At the r2SCAN+rVV10 level, AgBiO2 (P21/m) shows a phonon cut-off frequency ν_max of 627 cm⁻¹, a frequency of the uppermost LO branch as q → 0 of 627 cm⁻¹, a mean phonon frequency of 243 cm⁻¹, a θD (from mean phonon frequency) of 465 K, a maximum phonon gap width Δω_max of 62 cm⁻¹ and a phonon zero-point energy EZP of 45.1 meV atom⁻¹.
At the r2SCAN+U level, AgZnCrF6 (P-31c) shows a phonon cut-off frequency ν_max of 583 cm⁻¹, a mean phonon frequency of 267 cm⁻¹, a θD (from mean phonon frequency) of 512 K, a maximum phonon gap width Δω_max of 34 cm⁻¹, a phonon zero-point energy EZP of 49.6 meV atom⁻¹ and a constant-volume specific heat capacity at 298 K of 0.560 J g⁻¹ K⁻¹.